Computed values

We ran r2SCAN on a neutral platinum vacancy defect (VPt) in BaPtZn (space group P6_3/mmc, #194) (supercell size: 24 atoms) and found that its density of states within about 0.4 eV of the Fermi level is 0.446 states/eV per atom.
When a Ta3Pt4(110) slab (space group I4/mmm, #139) (9.5-Å-thick slab) is calculated with r2SCAN, the work function is 4.82 eV.
We ran r2SCAN on a neutral germanium-on-tin antisite defect (GeSn) in SnGe5 (space group Pmm2, #25) (Sn-rich environment, 24 atoms per supercell) and found that its formation energy is -0.17 eV.
We ran PET-OMAD-S (machine-learned potential) on lead at the aluminum position (PbAl) in GaAlNP (space group P-4m2, #115) (1 of 8 replaced) and found that its substitution energy is 3.20 eV.
When CsClF2 (space group Pnnm, #58) is calculated with evGW0@r2SCAN, the theoretical widest gap near the Fermi level is 8.971 eV and the theoretical gap between filled and empty levels is 8.971 eV.
We ran N12 on a neutral Hf vacancy (next to 10 Cu, 2 Ga and 2 Hf) in Hf2Cu3Ga (space group Fmmm) (36-atom cell) and found that its density of states within about 0.4 eV of the Fermi level is 0.672 states/eV per atom.
When a (10-10) slab of CuIn (thickness ~11 Å, Au replacing the outermost In atoms) is calculated with optB86b-vdW, the work function is 4.83 eV.
When FeCo4 (space group R-3m, #166) is calculated with PBEsol+SOC, the density of states within about 0.2 eV of the Fermi level is 1.157 states/eV per atom, the largest spin moment on one atom is 2.607 μB and the largest orbital moment on one atom, in size is 0.068 μB.